Crystal & Symmetry & Case & Method & Result \\
\hline
pyrochlore La$_2$O$_7$Ti$_2$ & - & - & DFT-r2SCAN & bulk modulus 189 GPa \\
CdGeIn$_2$N$_4$ & I$\bar{4}$2m & - & r2SCAN+rVV10 & density 6.88 g/cm³; cohesive energy 3.88 eV/atom \\
FeO$_4$Pr & P2$_1$/c & - & DFT-r2SCAN & formation energy -2.26 eV per atom \\
CoNi$_2$Si$_6$ & Cmcm & spin-orbit: if heavy & DFT-r2SCAN & phonon-limited resistivity at 300 K along the best direction in r2SCAN, with any correction for spin-orbit coupling 6.09 μΩ cm; ratio of the highest to the lowest resistivity by direction in r2SCAN, with any correction for spin-orbit coupling 1.10; phonon-limited resistivity at 77 K by Ziman's formula in r2SCAN, with any correction for spin-orbit coupling 0.53 μΩ cm; rise of the phonon-limited resistivity with temperature at 300 K in r2SCAN, with any correction for spin-orbit coupling 0.426 % per K; Drude lifetime of the electrons at 300 K in r2SCAN, with any correction for spin-orbit coupling 29.4 fs; plasma energy in r2SCAN, with any correction for spin-orbit coupling 5.15 eV \\